According to r2SCAN, an In atom (bonded to 4 O at 2.04 to 2.13 Å) in amorphous In-Ga-Zn oxide (In:Ga:Zn = 3:2:1) (defect-free, quenched sample 5) (remark: such values missed their lab check, which had only other elements; a learned potential made the glass) has a quadrupole coupling C_Q of ¹¹⁵In of 262 MHz and a field-gradient asymmetry η of 0.41.

At the r²SCAN+rVV10 level, polar orthorhombic (Pca21) HfO2 with Mg on 6.25% of the cation sites and Ta on 12.5% of the cation sites (no applied stress, one quasirandom Hf26Ta4Mg2O64 supercell, lowest-energy route found for polarity inversion of 32 f.u., path unconstrained) (remark: not checked against measurements; the saddle is unconfirmed) shows a switching barrier of 53.8 meV per formula unit.